First-principles data

ZrSiO4 (I41/amd), Ba on Si's site by DFT-HSE06 => d_NN(Ba–O) at q = +3 2.36 Å, Ba off-site displacement, q = +3 0.94 Å, d_NN(Ba–O) at q = +1 2.32 Å, Ba off-site displacement, q = +1 0.83 Å, d_NN(Ba–O) at q = 0 2.27 Å, Ba off-site displacement, q = 0 0.86 Å
wurtzite BeO (P63mc), Ba on Be's site by DD-RSH-CAM (remark: this charge state isn't settled) => d_NN(Ba–O) at q = +2 2.17 Å, Ba off-site displacement, q = +2 0.10 Å, d_NN(Ba–O) at q = +1 2.18 Å, Ba off-site displacement, q = +1 0.12 Å, d_NN(Ba–O) at q = 0 2.23 Å, Ba off-site displacement, q = 0 0.11 Å
HfSiO4 (I41/amd), Ba on Si's site by DD-RSH-CAM => d_NN(Ba–O) at q = -2 2.27 Å, Ba off-site displacement, q = -2 0.73 Å